Compound, Space group, Case, Functional, Remark, Result
Al2CdC, P63/mmc, in the unit cell of GaAl2C, DFT-r2SCAN, -, calculated energy gap 0.0 eV
ZnAg2Hf2F14, C2/m, -, DFT-r2SCAN, -, calculated lowest direct band-gap energy E_dir 0.835 eV
Pd12W, Im-3, -, DFT-PBEsol, without LO-TO splitting, maximum zone-center phonon frequency (no LO-TO splitting) 234 cm^-1
MgNa2IBr3, Immm, at a pressure of 1.5 GPa, DFT-PBEsol, -, median optical transition energy 7.579 eV
C16H10HgN4O2, P-1, -, N12, -, effective mass of electrons 1.25 mₑ
Au6PtIn, I4/mmm, -, DFT-PBEsol, -, B0 172 GPa
Ga4TeS3, P1, -, rev-vdW-DF2, -, cell parameter a 3.751 Å; b lattice parameter 6.449 Å; unit-cell parameter c 8.326 Å; mass density 4.290 g/cm³; ⟨dNN⟩ 2.401 Å
NbYN2, P3m1, ordered P3m1 structure with 12% unlike-atom pairs, DFT-PBEsol, -, density of states N(E) averaged over approximately EF ± 0.4 eV 0.310 states/eV per atom; energy relative to the P63/mmc ordering 218.2 meV per atom